crystal; space group; case; functional; remark; smallest-magnitude principal value of the ²⁷Al hyperfine tensor [MHz]; intermediate-magnitude principal value of the ²⁷Al hyperfine tensor [MHz]; aluminum-27 A-tensor principal value with the largest magnitude [MHz]
α-Al2O3; R-3c; C_O–Zn_Al center, charge 0, spin 1/2, about C1 symmetry, nucleus: Al with 5 O at 1.80 to 2.03 Å and 1 C at 2.00 Å, 2.0 Å from the atom with the most spin; HSE06; "this charge is never the stable one; the isotropic part lacks core polarization"; 12.6; 12.8; 29.6
wurtzite AlN; P63mc; Li on Al's site next to interstitial H, charge 0, spin 1/2, about Cs symmetry, nucleus: Al with 4 N at 1.87 to 1.89 Å, 1.89 Å from the atom with the most spin, mean of 2 alike; HSE06; the isotropic part lacks core polarization; -25.9; -28.6; -29.6